DFT results

crystal & symmetry & system & theory & remark & lowest value of q among the stable charge states [e] \\
\hline
CaF2 & Fm-3m & interstitial N & r²SCAN with HSE06 band edges & a lower state may be missing; the guest may have taken a host atom's site & -3 \\
2H-WS$_2$ & P6$_3$/mmc, no. 194 & Al substituting for W & DFT-HSE06 & not checked against measurements & -2 \\
rhombohedral YOF & R$\bar{3}$m, no. 166 & Hf substituting for Y & DFT-HSE06 & the carriers may be the host's own; a charge may not be stable; this method missed its lab check & -1 \\
GaAl$_7$N$_8$ & Cm, no. 8 & Ta substituting for Al, chemically ordered alloy, 4b site, 4 N neighbors, mean bond length 1.89 Å & DD-RSH-CAM & a charge may not be stable & -2 \\
InAl$_7$N$_8$ & Cm, no. 8 & Sb substituting for In, ordered phase of the alloy & DFT-HSE06 & a charge may not be stable & -1 \\
anatase TiO$_2$ & - & Pt substituting for Ti & DFT-HSE06 & a further charge may be stable & -2 \\
zinc-blende GaP & F$\bar{4}$3m, no. 216 & Si interstitial defect & DD-RSH-CAM & a lower state may be missing; the guest may have taken a host atom's site; a further charge may be stable; this method missed its lab check & -2 \\
alpha-Si3N4 & P31c & Hf on Si's site, on the 6c site with 4 N neighbours at a mean 1.74 Å & r²SCAN with HSE06 band edges & a further charge may be stable; the carriers may be the host's own; a charge may not be stable & -4 \\
Si$_2$ON$_2$ & Cmc2$_1$, no. 36 & Ti interstitial defect & r²SCAN with HSE06 band edges & a lower state may be missing; a charge may not be stable; the carriers may be the host's own; a further charge may be stable & -3 \\
3R-MoS$_2$ & R3m, no. 160 & Sn substituting for S, site 3a, first coordination shell 3 × Mo, average site–Mo distance 2.40 Å & DD-RSH-CAM & - & -2 \\
zinc-blende InSb & F-43m & interstitial Mo & r²SCAN+rVV10 with HSE06 band edges & a lower state may be missing; a further charge may be stable; this method missed its lab check & 0.00 \\
C-type Y$_2$O$_3$ & - & Ag interstitial defect & r²SCAN with HSE06 band edges & a lower state may be missing; the guest may have taken a host atom's site; the carriers may be the host's own; a further charge may be stable & -1 \\
YAG (Y$_3$Al$_5$O$_{12}$) & - & Cl interstitial defect & DFT-HSE06 & a lower state may be missing; a further charge may be stable; the guest may have taken a host atom's site; this method missed its lab check & -1 \\
wurtzite CdSe & P6$_3$mc, no. 186 & P substituting for Se & DD-RSH-CAM & a lower state may be missing; a further charge may be stable; this method missed its lab check & -1 \\
4H-SiC & - & W interstitial defect & DD-RSH-CAM & a lower state may be missing; this method missed its lab check & 0.00 \\
ScAl$_7$N$_8$ & Cm, no. 8 & O interstitial defect, ordered phase of the alloy & r²SCAN with HSE06 band edges & a lower state may be missing & -2 \\
Si$_2$CN$_4$ & Aea2, no. 41 & Al interstitial defect & DD-RSH-CAM & a lower state may be missing; the carriers may be the host's own; a charge may not be stable; this method missed its lab check & -4 \\
B-Ta$_2$O$_5$ & - & Sb substituting for Ta & DD-RSH-CAM & - & -2 \\
2H-WSe2 & P63/mmc & Pt on W's site & DD-RSH-CAM & a charge may not be stable & -2 \\
ferroelectric LiNbO$_3$ & R3c, no. 161 & Mg interstitial defect & DD-RSH-CAM & a lower state may be missing; a further charge may be stable; this method missed its lab check & 0.00 \\
rhombohedral GeTe & - & N interstitial defect & DFT-HSE06 & a charge may not be stable; a lower state may be missing; a further charge may be stable; this method missed its lab check & -3 \\
zinc-blende GaSb & - & B interstitial defect & r²SCAN+rVV10 with HSE06 band edges & a lower state may be missing & -1 \\
Ge$_4$Se$_3$S & P$\bar{1}$, no. 2 & Cu substituting for Ge, ordered alloy, host site 2i (neighbors: 1 × S, 2 × Se, ⟨d⟩ = 2.53 Å) & r²SCAN+rVV10 with HSE06 band edges & a charge may not be stable; this method missed its lab check & -3 \\
Al$_7$BN$_8$ & Cm, no. 8 & Ge substituting for Al, chemically ordered alloy, 4b site, 4 N neighbors, mean bond length 1.88 Å & DD-RSH-CAM & a charge may not be stable; the carriers may be the host's own; this method missed its lab check & -2 \\
zinc-blende AlAs & - & Nb substituting for Al & DFT-HSE06 & - & 0.00 \\
monoclinic As2Se3 & P21/c & Sn on Se's site, on the 4e site with 2 As neighbours at a mean 2.41 Å & DFT-HSE06 & a charge may not be stable; a further charge may be stable & -2 \\
rutile SnO$_2$ & - & Mn substituting for Sn & DFT-HSE06 & this method missed its lab check & -1 \\
Dy2O3 & Ia-3 & interstitial Cl & DFT-HSE06 & a lower state may be missing; the guest may have taken a host atom's site; this method missed its lab check & -1 \\
romarchite (SnO) & - & Ta substituting for Sn & DD-RSH-CAM & a further charge may be stable; this method missed its lab check & 0.00 \\
HfZrO$_4$ & P2$_1$, no. 4 & Gd substituting for Zr, ordered phase of the alloy & r²SCAN with HSE06 band edges & this method missed its lab check & -1 \\
periclase (MgO) & - & Ag interstitial defect & DFT-HSE06 & a lower state may be missing; this method missed its lab check & -1 \\
diamond cubic Si & Fd-3m & Cd on Si's site & r²SCAN with HSE06 band edges & a charge may not be stable; a further charge may be stable & -2 \\